First-principles data

Compound & Symmetry & Method & Result \\
\hline
CaTiNi2Sb2 (calcium titanium nickel antimonide) & #115 & PBE & volumetric mass density 6.37 g/cm^3; signed distance to the hull of all other phases (positive above) -11 meV/atom; cohesive energy 4.30 eV per atom \\
MnThI6 (manganese thorium iodide) & #146 & r2SCAN+U+rVV10 & site magnetic moment (max.) 4.63 μ_B; saturation magnetisation μ_0M_s 0.00 T; ferromagnetic stabilization energy relative to the lowest competing magnetic order -1 meV per magnetic atom \\